First-principles data

| formula | symmetry | case | theory | remark | substitution energy [eV] |
|---|---|---|---|---|---|
| Pt3S2Se2Te2 | P3m1 | As substituting for S (site 2 of 2), 1 in 8 | DFT-LDA | doubtful: it includes the strain energy of another functional's geometry | -0.1 |
| TaWMo3N5 | No. 156 | manganese replacing tungsten (Mn_W), 1 out of 4 | SCAN+rVV10 | doubtful: it includes the strain energy of another functional's geometry | -1.4 |
| Cr6MnFe | No. 123 | nickel replacing iron (Ni_Fe), 1 out of 4 | DFT (PBEsol) | doubtful | 0.4 |
| Pd4Cu3As | No. 139 | germanium replacing arsenic (Ge_As), 1 out of 4 | HSE06 hybrid DFT | - | -0.6 |
| HfNbRh6 | P-6m2 | Au substituting for Rh (site 2 of 2), 1 in 18 | r2SCAN meta-GGA | - | 0.4 |
| Ta7VC8 | No. 2 | silicon replacing carbon (Si_C) (site 4 of 4), 1 out of 16 | PET-MAD-S 1.6 (machine-learned potential) | - | 2.6 |
| rock-salt TaC | Fm-3m | S substituting for C, 1 in 27 | optPBE-vdW | - | 1.3 |
| Ni2Cu4Al9 | P-3m1 | Ag substituting for Ni, 1 in 6 | OFR2 | doubtful: it includes the strain energy of another functional's geometry | 2.1 |